compound & system & functional & remark & result \\
\hline
anatase TiO2 with 1 S for O in 16 formula units & stress-free, space group Pm, the ideal anatase cell's axes a ≤ b & LDA & not checked against measurements; functionals give different space groups; includes local shifts around the defects & avg. Ti polar shift ∥ a 0.042 Å; average polar displacement of Ti along b 0.000 Å; average polar shift of Ti in the c direction 0.001 Å \\
anatase-phase TiO$_{2}$ in which 1 Mg and 1 W replace Ti atoms in a cell of 16 formula units & lowest-energy ordering found, stress-free Pmm2 structure, ideal anatase setting with a ≤ b & r²SCAN+rVV10 & not checked against measurements; includes local shifts around the defects & avg. Ti polar shift ∥ a 0.000 Å; average polar displacement of Ti along b 0.000 Å; average polar shift of Ti in the c direction 0.008 Å; point-charge polarization with formal ionic charges 1.9 μC cm⁻² \\